First-principles data

Ni2AgIn2 in P3m1
functional: r²SCAN
E_f: -0.06 eV/atom

Hf2GaN in P63/mmc, (10-10) surface, 11.0 Å film
functional: rev-vdW-DF2
remark: doubtful: it includes the strain energy of another functional's geometry
surface energy σ: 2.62 J/m^2

ZnAt2 in I-42d, neutral O interstitial, 30-atom cell
functional: HSE06
maximum atomic displacement in the host lattice: 1.720 angstrom

Ca2FeO3Br in P4/nmm, sheet, 2 layers
functional: r²SCAN+D3(BJ)
remark: not the ground state
workfunction: 4.84 eV

Ba4SrTa4O15 in P-3m1
functional: PBEsol
E_f: -3.14 eV/atom

Ag3CuAl3 in I4mm, (110) surface, 10.5 Å film
functional: r²SCAN
N(E) within ~0.2 eV of EF: 0.243 states/eV per atom

AuPSe4 in P-1, Ge substituting for P, 1 in 6
functional: r²SCAN+D3(BJ)
lattice parameter a: 5.937 angstrom
b: 7.261 angstrom
lattice constant c: 8.262 angstrom
mean distance between the dopant and its 4 nearest neighbours: 2.355 angstrom
atomic volume change ΔΩ/Ω0: -0.211 %

Cd2Zn2S3Te in R3m, (11-20) surface, 8.1 Å film
functional: N12-SX
EA: 3.35 eV

Zr2GaC in R3m, (11-20) surface, 6.6 Å film
functional: HSE06
computed energy gap: 0.00 eV

calcium titanate-type MgAl2O4, Pt_Al, 1 in 12
functional: LDA
total spin moment ms of the cell: 1 μB
largest on-site spin moment: 0.570 μB

Ni3AuIn8 in Ibam
functional: PBEsol
atomic volume: 18.9 Å^3/atom

WRh3 in P63/mmc, Lu substituting for W, 1 in 6
functional: HSE06
N(E) within ~0.4 eV of EF: 0.515 states/eV per atom